Computed values

Calculations on NbTaO4 (space group Pmmm) with SevenNet-0 (machine-learned potential) yield a lowest optical-branch frequency at the BZ center (negative for an imaginary mode) of 48.33 cm⁻¹.
With PBE0, we obtain for ScGe2SbTe5 (space group P3m1) a computed smallest valence-to-conduction band gap at the same k-point of 1.328 eV.
With PET-MAD-S 1.6 (machine-learned potential), we obtain for CdVBiO6 (space group P-1) a bulk elastic modulus of 87 GPa.
Calculations on Ti2PbSiO8 (space group P3m1) (at 3 GPa) with LDA yield a volume per atom of 22.6 Å³ per atom.
Calculations on ReMoS2Se2 (space group Cm) with PBE yield a near-Fermi-level density of states (DOS, window half-width ≈ 0.2 eV) of 0.420 states/eV per atom.
Calculations on hafnium titanate (space group I-4m2) (+1.5% shear strain between [110] and [001]) with PBE (remark: doubtful: the cells may differ in a second way, such as a distortion that only some of them made, so their differences needn't come from the stated change) yield an average electron effective mass of 1.00 m_0.
With PBEsol, we obtain for Sn2CdMgO6 (space group R3) a theoretical density of 6.433 g/cm^3, an average nearest-neighbour interatomic distance of 2.072 Å, a unit-cell edge length a of 5.398 Å, a unit cell dimension c of 14.43 Å and a mean Mg-site bond distance (CN = 6) of 2.140 Å.
Calculations on Si2GeSn (space group Cm) (+1% biaxial strain in the (001) plane, other dimensions held) with PBEsol yield an average nearest-neighbour interatomic distance of 2.447 Å, a shortest Ge–neighbor distance in the first coordination shell of 2.391 Å and a longest Ge–X distance (X = first-shell neighbor) of 2.655 Å.